When the reaction CH2CHCCH* → CHCHCCH* + H* on Co/Si-terminated CoSi2(110) is calculated with optB88-vdW//rev-vdW-DF2 (remark: not checked against measurements), the reaction energy for separately adsorbed reactants and products is -0.03 eV.

When CHNC(CH3)NC* → CNC(CH3)NC* + H* on Co/Si-terminated CoSi(100) is calculated with r2SCAN+rVV10//rev-vdW-DF2 (remark: not checked against measurements; the slab's lower magnetic state isn't used), the reaction energy for separately adsorbed reactants and products is 0.41 eV.

We ran r2SCAN+rVV10//rev-vdW-DF2 on the reaction Ti(N(CH3)2)2Cl2* + Al* → Ti(N(CH3)2)2Cl* + AlCl* on Al-terminated Al3Ti(110) (remark: this method puts whole depositions too far uphill) and found that its reaction energy for separately adsorbed reactants and products is -0.19 eV.

We ran r2SCAN+rVV10//rev-vdW-DF2 on the reaction CH3C(O)O* + O* → CH2C(O)O* + OH* on Cu(111) (remark: not checked against measurements) and found that its reaction energy for separately adsorbed reactants and products is 0.40 eV.

When the reaction Rh(acac)(CO)2* + O* → Rh(CH3C(O)CHC(CH2)O)(CO)2* + OH* on Rh(111) (acac: acetylacetonate) is calculated with r2SCAN+rVV10//rev-vdW-DF2 (remark: this method puts whole depositions too far uphill; the slab's lower magnetic state isn't used), the reaction energy for separately adsorbed reactants and products is -0.26 eV.

We ran RPBE//rev-vdW-DF2 on the elementary step *CH2 → *CH + *H on the Si/Ti-terminated (131) facet of TiSi2 (C54 structure, a < b < c) (remark: not checked against measurements) and found that its reaction energy for separately adsorbed reactants and products is 0.25 eV.

We ran optB88-vdW//r2SCAN+rVV10 on the reaction Mo(MeCp)(CO)2(NO) → O* + C8H7MoNO2* (Mo(MeCp)(CO)2(NO) = dicarbonyl(methylcyclopentadienyl)(nitrosyl)molybdenum) at a full inhibitor layer of (dimethylamino)trimethylsilane (bound by SiMe3(NMe2) → SiC5H14N* + ½ H2; 2.0 per nm²) on clean Mo(110) (supercell area of 1.54 nm²) (remark: not checked against measurements; the inhibitors move aside, over an unknown barrier) and found that its ΔE, separated reactants → adsorbed products is -6.44 eV.

We ran rev-vdW-DF2//r2SCAN+rVV10 on the reaction Mg (adatom) + In (top layer) → Mg (top layer) + In (adatom) (an adatom's exchange into the top layer) on unpassivated clean InAs(110) surface (surface supercell of 1.57 nm²) (remark: not checked against measurements) and found that its ΔE_rxn is -0.66 eV.

We ran optB88-vdW//rev-vdW-DF2 on the reaction Mo(OH)Cl4* → MoCl4* + OH* on Si-terminated hexagonal MoSi2(10-11) (remark: this method puts whole depositions too far uphill; the surface itself rearranges) and found that its reaction energy for separately adsorbed reactants and products is -0.09 eV.

When the reaction Al-O + HBr → Al-Br + H-O of one molecule with one Al-O bond in glassy Al2O3 (one scissile bond of 1.88 Å selected for a low-lying transition state, with 5 O around the target Al and 3 Al around the leaving O, whose other bonds are at 94° and 131° to it) is calculated with r2SCAN+rVV10 (remark: this method missed its lab check on reaction energies; a learned potential made the glass; other bonds change too; the search is unsure in glasses with a metal; the molecule falls apart with no barrier; the attacked bond doesn't fully break), the ΔrE relative to the infinitely separated molecule and glass, negative if exoergic is -0.08 eV.

We ran r2SCAN+rVV10//rev-vdW-DF2 on the surface reaction Al(iPr-amd)(C2H5)(ads) → Al(C2H5)(ads) + iPr-amd(ads) on CoAl(110) (Al/Co termination) (iPr-amd: N,N'-diisopropylacetamidinate) (remark: this method puts whole depositions too far uphill; the slab's lower magnetic state isn't used) and found that its reaction energy for separately adsorbed reactants and products is -0.27 eV.

We ran optB88-vdW//r2SCAN+rVV10 on the reaction Ru(PhEt)(Et-chd) → Ru(PhEt)* + Et-chd (Ru(PhEt)(Et-chd) = (1-ethyl-1,4-cyclohexadiene)(ethylbenzene)ruthenium) at a full inhibitor layer of butylphosphonic acid (bound by BuPO3H2 + OH* → PC4H10O3* + H2O; 0.7 per nm²) on methylated a-SiO2 representing SiOCH, with surface densities of 2.8 nm⁻² for Si-CH3 and 1.4 nm⁻² for OH (supercell area of 1.45 nm²) (remark: not checked against measurements; one patch of a glass that a learned potential made; the slab may have a lower form) and found that its energy of the separated products relative to the separated reactants is 3.11 eV.

When the reaction OH* → H* + O* on W(110) is calculated with optB88-vdW//rev-vdW-DF2 (remark: not checked against measurements), the reaction energy for separately adsorbed reactants and products is -1.27 eV.

We ran RPBE//rev-vdW-DF2 on the reaction Ni(acac)* → Ni* + acac* on Ni/Si-terminated NiSi(111) (acac: acetylacetonate) (remark: this method puts whole depositions too far uphill) and found that its reaction energy for separately adsorbed reactants and products is -0.25 eV.

We ran rev-vdW-DF2 on *SiI2N(CH3)2 → *N(CH3)2 + *SiI2 on the Si-terminated (10-12) facet of TaSi2 (remark: not checked against measurements) and found that its reaction energy for separately adsorbed reactants and products is 0.01 eV.

When the reaction Ir(acac)* + H* → Ir* + Hacac* on Ir(111) (Hacac: acetylacetone (enol), acac: acetylacetonate) is calculated with r2SCAN+rVV10//rev-vdW-DF2 (remark: this method puts whole depositions too far uphill), the reaction energy for separately adsorbed reactants and products is 0.69 eV.

When Ta(NH3)Cl2* → Ta(NH2)Cl2* + H* on the N-terminated ε-TaN(10-11) surface is calculated with rev-vdW-DF2 (remark: this method puts whole depositions too far uphill), the reaction energy for separately adsorbed reactants and products is -1.38 eV.

When H-H bond scission in adsorbed H2 to give 2 H* on Ru(10-11) is calculated with r2SCAN+rVV10//rev-vdW-DF2 (remark: not checked against measurements), the reaction energy for separately adsorbed reactants and products is -0.92 eV.

When the reaction Al(CH3)2(Cp)* → Al(CH3)(Cp)* + CH3* on Al/Sc-terminated Al3Sc(111) is calculated with r2SCAN+rVV10//rev-vdW-DF2 (remark: this method puts whole depositions too far uphill), the reaction energy for separately adsorbed reactants and products is -0.09 eV.

When the reaction CH3C(CH)CH2* → CH3CCH2* + CH* on N/Ti-terminated TiN(100) is calculated with rev-vdW-DF2 (remark: not checked against measurements), the reaction energy for separately adsorbed reactants and products is 1.12 eV.

We ran optB88-vdW//rev-vdW-DF2 on *SiI3CH3 → *CH3 + *SiI3 on the Si-terminated (110) facet of Mo3Si (remark: not checked against measurements) and found that its reaction energy for separately adsorbed reactants and products is -0.05 eV.

When δ-Ni2Si(100) (axes b < a < c), Ni-terminated: cyclo[CH(SiH)CHCHCHCH]* → cyclo[CH(Si)CHCHCHCH]* + H* is calculated with r2SCAN+rVV10//rev-vdW-DF2 (remark: not checked against measurements), the reaction energy for separately adsorbed reactants and products is -0.19 eV.

When the dissociation step *CH3C → *CH3 + *C on the (111) facet of Ni is calculated with optB88-vdW//rev-vdW-DF2 (remark: not checked against measurements), the reaction energy for separately adsorbed reactants and products is 1.08 eV.

We ran r2SCAN+rVV10//rev-vdW-DF2 on *Al(CH3)Cl → *AlCl + *CH3 on the Al-terminated (100) facet of RuAl (remark: this method puts whole depositions too far uphill) and found that its reaction energy for separately adsorbed reactants and products is 0.73 eV.